First-principles data

When CrGe6Ti2 (space group C222) is calculated with r²SCAN, the logarithmic volume derivative of the magnetic moment is 1.93 and the bulk modulus under hydrostatic loading is 107 GPa. When Cr4CuInTe8 (space group F-43m) is calculated with r2SCAN+rVV10, the logarithmic volume derivative of the magnetic moment is 0.63 and the bulk modulus under hydrostatic loading is 58.8 GPa. We ran r²SCAN on Ce6Mg23Si (space group Fm-3m) and found that its logarithmic volume derivative of the magnetic moment is 0.20 and its bulk modulus under hydrostatic loading is 38.8 GPa. We ran r²SCAN on Ge2NiRhSr (space group I-4m2) and found that its logarithmic volume derivative of the magnetic moment is 1.38 and its bulk modulus under hydrostatic loading is 77.5 GPa. When Fe2CoAl (space group Pmmm) is calculated with r²SCAN, the logarithmic volume derivative of the magnetic moment is 0.76 and the bulk modulus under hydrostatic loading is 162 GPa. We ran r²SCAN on CSi2V2Y2 (space group C2/m) and found that its logarithmic volume derivative of the magnetic moment is 7.60 and its bulk modulus under hydrostatic loading is 119 GPa. When Ge6Mn6Sm (space group P6/mmm) is calculated with r²SCAN (remark: 4f moments left out), the logarithmic volume derivative of the magnetic moment is 1.10 and the bulk modulus under hydrostatic loading is 126 GPa. We ran r²SCAN on Y4NiRu3 (space group I4/mmm) and found that its logarithmic volume derivative of the magnetic moment is 4.35 and its bulk modulus under hydrostatic loading is 109 GPa. We ran r²SCAN on Al7Co2Fe2 (space group C2/m) and found that its logarithmic volume derivative of the magnetic moment is 1.23 and its bulk modulus under hydrostatic loading is 135 GPa. We ran r²SCAN on VNi4Ga3 (space group P4/mmm) and found that its logarithmic volume derivative of the magnetic moment is 1.82 and its bulk modulus under hydrostatic loading is 180 GPa. We ran r²SCAN on CoSY2 (space group Cmcm) and found that its logarithmic volume derivative of the magnetic moment is 0.91 and its bulk modulus under hydrostatic loading is 80.3 GPa. We ran r²SCAN on AgFe4Pt5 (space group P4/mmm) and found that its logarithmic volume derivative of the magnetic moment is 0.39 and its bulk modulus under hydrostatic loading is 202 GPa.